Calculated properties

bare (111)-oriented copper surface, surface Cu atom (bonded to 9 Cu; level with the surface's top heavy atom; one of 16 alike) by r2SCAN on r2SCAN+rVV10 geometries → Cu Bader charge (ground state) -0.03 e, q_Bader(Cu) with the core hole (hole charge included) 0.45 e